At the DD-r²SCAN level, Zn on Si's site next to interstitial Na in diamond cubic Si in Fd-3m (net spin 1 μB at charge 0 and 0 μB at charge -1) shows an offset ΔQ of the potential energy curve minima for charge states 0 and -1 of 1.65 amu^½ Å and a ΔR_max between charge states 0 and -1 of 0.16 Å.